First-principles data

When the Mo(110)/wz-Al0.67Sc0.33N(0001)/Mo(110) heterostructure under short-circuit conditions (8 cation planes thick, ordered alloy with zigzag chains of the rarer cation, bcc Mo strained to fit the film, abrupt single-domain model, with 1 N removed and 1 O added for each outermost cation at its top interface, polarized toward the top interface, at the interface that the polarization points away from) is calculated with r²SCAN+rVV10 (remark: not checked against measurements), the 2D density of Sc(film)···Mo(electrode) close contacts is 15.7 per nm², the shortest distance from a film scandium atom to an electrode molybdenum atom is 2.74 Å and the interatomic distance averaged over Sc(film)···Mo(electrode) contacts is 3.28 Å.